First-principles data

BiSb₃TeS₅ in #6 by MS0 (remark: doubtful: it includes the strain energy of another functional's geometry) → E_mix (ref. BiSb₃S₆ and BiSb₃Te₆, both P21/m) 27.62 meV/atom
Bi2Sb6Te9S3 in Pm by DFT (PBEsol) (remark: doubtful: the cell and its end members may not have kept one structure) → E_mix (ref. BiSb₃S₆ and BiSb₃Te₆, both P21/m) 15.96 meV/atom